We ran r²SCAN on Zr<sub>7</sub>Ba<sub>2</sub>O<sub>16</sub> (space group R-3, rhombohedral) (at a temperature of 300 K) and found that its lattice thermal conductivity is 4.9 W/(m K), its isotopically pure lattice thermal conductivity is 5.0 W/(m K), its lattice thermal conductivity in 100 nm grains is 3.4 W/(m K), its lattice thermal diffusivity is 2.0 mm²/s, its isochoric heat capacity is 2.47 MJ/(m³ K) and its heat capacity weighted anharmonic linewidth percent of frequency is 2.6.